* hcp Fe, uniaxial [112̄0] strain of -3%: DFT-PBE (remark: doubtful) electronic density of states near the Fermi level (within about 0.2 eV) 1.269 states/eV per atom, average vF 3.634 10⁵ m/s, strain energy per atom 14.93 meV atom⁻¹, tension-positive uniaxial stress -15.88 GPa
* VWCN [#25]: DFT (LDA) electronic density of states near the Fermi level (within about 0.2 eV) 0.142 states/eV per atom
* Pb₂Pd₃Ge [#166]: DFT-PBE electronic density of states near the Fermi level (within about 0.2 eV) 0.512 states/eV per atom
* NbSi [Cmmm]: DFT-PBE electronic density of states near the Fermi level (within about 0.2 eV) 0.523 states/eV per atom, average vF 7.154 10⁵ m/s, G_VRH 75.91 GPa, Young's modulus (Voigt–Reuss–Hill average) 197.5 GPa, Poisson's ratio (Voigt–Reuss–Hill average) 0.301, longitudinal wave velocity of the polycrystalline aggregate 6.487 km/s
* Si₄GeC₃ [#215], biaxially strained by -3% in the (001) plane, cell otherwise fixed: DFT-PBE electronic density of states near the Fermi level (within about 0.2 eV) 0.124 states/eV per atom, strain energy per atom 27.48 meV atom⁻¹, average in-plane stress (tensile positive) -12.19 GPa
* TaSiC₂ [#156], biaxially strained by -1.5% in the (0001) plane: revPBE electronic density of states near the Fermi level (within about 0.2 eV) 0.237 states/eV per atom
* ordered Hf₀.₅Ti₀.₅Ge [#51], biaxially strained by +1.5% in the (001) plane, cell otherwise fixed: DFT-PBE electronic density of states near the Fermi level (within about 0.2 eV) 0.520 states/eV per atom, strain energy per atom 7.473 meV atom⁻¹, average in-plane stress (tensile positive) 4.532 GPa
* NiAs-type ZrTe: DFT-PBEsol electronic density of states near the Fermi level (within about 0.2 eV) 0.375 states/eV per atom
* TiS [#194], uniaxial [0001] strain of -0.5%: DFT-PBEsol electronic density of states near the Fermi level (within about 0.2 eV) 0.625 states/eV per atom, average vF 2.731 10⁵ m/s
* Sr₂TiRuO₆ [#87]: r2SCAN+rVV10 electronic density of states near the Fermi level (within about 0.2 eV) 0.217 states/eV per atom, spin polarization ratio near the Fermi energy -100 %, maximum local spin moment 1.464 μB
* LuMg₃ [#221]: rev-vdW-DF2 electronic density of states near the Fermi level (within about 0.2 eV) 0.796 states/eV per atom, average vF 5.247 10⁵ m/s, G_VRH 14.34 GPa, Young's modulus (Voigt–Reuss–Hill average) 38.47 GPa, elastic stiffness constant C11 42.98 GPa, elastic stiffness constant C12 39.12 GPa
* AgCu₂Sn [#187], biaxially strained by +0.8% in the (0001) plane: DFT (r2SCAN) electronic density of states near the Fermi level (within about 0.2 eV) 0.398 states/eV per atom, average vF 9.713 10⁵ m/s, strain energy per atom 1.037 meV atom⁻¹, average in-plane stress (tensile positive) 1.099 GPa
* MnNbP₂ [#164]: DFT-PBE electronic density of states near the Fermi level (within about 0.2 eV) 0.547 states/eV per atom, average vF 3.270 10⁵ m/s, spin polarization ratio near the Fermi energy -6.23 %, maximum local spin moment 1.820 μB
* CuAlSn [#107], with the lattice vectors of CuInSn: AM05 electronic density of states near the Fermi level (within about 0.2 eV) 0.419 states/eV per atom, average vF 10.55 10⁵ m/s
* TiPdSi2 [Pmmm]: revPBE electronic density of states near the Fermi level (within about 0.2 eV) 0.471 states/eV per atom, average vF 4.544 10⁵ m/s
* Mn6PtAl2 [P-62m], at 10 GPa: SCAN (remark: doubtful) electronic density of states near the Fermi level (within about 0.2 eV) 1.008 states/eV per atom